formula, symmetry, case, theory, remark, result
Mo4GaTe8, "F-43m, cubic", "(001) biaxial strain, ε = +2%", PBE, "doubtful: the average over energy may be far from the value at the Fermi level itself, and can even change the other way", average DOS within approximately ±0.4 eV of the Fermi level 0.391 states/eV per atom; spin polarization ratio near the Fermi energy -24.67 %
vacancy-ordered double perovskite cesium hexachlorotitanate, -, at a pressure of 1.5 GPa, TASK, doubtful, harmonic average of the effective mass of holes over crystal directions 1.864 m0
Sc2SeTe2, -, "ultrathin sheet, uniaxial strain of -1.2% in the sheet plane, transverse to the shortest primitive vector", GLLB-SC, doubtful, CBM effective mass 0.47 m0
monoclinic MnSb2S4, "C2/m, monoclinic", "(001) biaxial strain, ε = +1.5%", rev-vdW-DF2, -, largest single-site spin moment (m_max) 4.207 μB; E_strain 2.592 meV/atom; ⟨σ_∥⟩ (tension positive) 1.258 GPa
Mg2TlAlCl8, "Cmmm, orthorhombic", at a pressure of 0.5 GPa, PBE+D3, -, harmonic average of the effective mass of holes over crystal directions 0.624 m0
HfTi2SiO8, "Pm, monoclinic", -, rSCAN, -, CBM effective mass 1.11 m0
AlB3N4, "Imm2, orthorhombic", at a pressure of 1.5 GPa, GFN1-xTB (tight binding), -, CBM effective mass 0.91 m0
Ta3Mo2CrN6, "C2/m, monoclinic", "(001) biaxial strain, ε = -2.25%", PET-OMat-S (machine-learned potential), -, E_strain 18.27 meV/atom; ⟨σ_∥⟩ (tension positive) -13.73 GPa
LiAgCl2, P4/mmm, -, PBEsol, -, lowest zone-centre optic mode frequency (negative when imaginary) 50.35 cm^-1
PbSi5C4Ge2, P3m1, -, PBE, -, average DOS within approximately ±0.4 eV of the Fermi level 0.237 states/eV per atom
cubic perovskite CsHgF3, Pm-3m, +2% biaxial strain in the (001) plane, PBE, -, computed bandgap 0.57 eV
AlB2N3, "Amm2, orthorhombic", -, HSE06, -, computed minimum direct energy gap 3.837 eV